crystal  space group  theory  result
Ag6Zn6Ga  P6/mmm  DFT-r2SCAN  electron occupation of the 4p subshell per gallium atom 2.6; DOS-weighted average of E − E_F over occupied Ga 4p states -3.09 eV
Ga₂VI₈  C2/m, #12  r2SCAN+U+rVV10  volume per atom 38.4 Å^3/atom
CoCrV₄O₁₂  P1, #1  r2SCAN+U  J_s 0.049 T
PuMnBe2H8  P-31m  DFT-r2SCAN  volume per atom 7.3 Å^3/atom
K₃Au₃Sb₂  R3̄m, #166  r2SCAN shifted to the HSE06 gap + spin-orbit coupling  calculated absorption onset energy minus bandgap 0.07 eV; photon energy at which the direct absorption coefficient reaches 10 μm⁻¹ 1.81 eV; α at 589 nm (direct transitions only) 21 per μm; ideal solar cell efficiency η (thickness L = 0.5 μm, direct absorption) 30.4 %
La3CoTe  P63/m  r2SCAN+rVV10  J_s 0.23 T; spin polarization at the Fermi level -25 %
MgPt₆Zn₈  R3̄, #148  DFT-r2SCAN  (ρλ)_max (worst transport axis) 12.9 ×10⁻¹⁶ Ω m²
Ni₃Sb₂Se₂  C2/m, #12  DFT-r2SCAN  average Bader volume of Ni 12.3 Å^3; average Bader volume of Sb 23.2 Å^3; average Bader volume of Se 22.6 Å^3
SrRh₂Zn₅  Immm, #71  DFT-r2SCAN  plasma frequency 4.70 eV; root mean square (RMS) electron velocity on the Fermi surface 6.54 ×10⁵ m/s; electrical resistivity times electron MFP 15.7 ×10⁻¹⁶ Ω m²; lowest Drude plasma frequency 4.22 eV; largest intraband plasma frequency 5.07 eV; ρλ along the most favorable axis 13.5 ×10⁻¹⁶ Ω m²
BiSe2  C2/m  r2SCAN+rVV10  electron effective mass in a direction tilted 4 degrees from the c axis 0.11 mₑ; b-axis electron effective mass 0.59 mₑ; electron effective mass at 4° from the normal to the bc plane 0.79 mₑ
Au₆Zn₈Ge  R3̄, #148  DFT-r2SCAN  bare intraband plasma frequency ħω_p 5.16 eV; minimum principal-axis bare plasma energy ħω_p,min 4.22 eV; lowest plasmon energy 11.55 eV; quasi-static Q_LSPR (−ε_1/ε_2) at 633 nm 0.70; fraction of incident sunlight absorbed by an opaque specimen 29 %; light transmittance τ_v of a 10 nm layer 21 %
Ca₂LaCu₂GaO₇  Ima2, #46  DFT-r2SCAN  antiferromagnetic-to-paramagnetic transition temperature 209 K; T_MF 368 K; asymptotic Curie temperature -305 K
Ca₆CuAg₅  Cmmm, #65  DFT-r2SCAN  average Bader volume of Ca 15.1 Å^3; average Bader volume of Cu 31.4 Å^3; average Bader volume of Ag 34.6 Å^3
Ca2MnSbO6  P-1  r2SCAN+U  enthalpy of formation -2.54 eV/atom
LaIn  Cmcm, #63  DFT-r2SCAN  In–In nearest-neighbor distance 2.95 Å; minimum lanthanum–indium bond distance d_min 3.41 Å
SrC (strontium monocarbide)  C2/m, #12  r2SCAN+rVV10  light transmittance τ_v of a 10 nm layer 79 %; hyperbolic window width 0.63 eV; mean interband ε″ (800–2500 nm) 8.7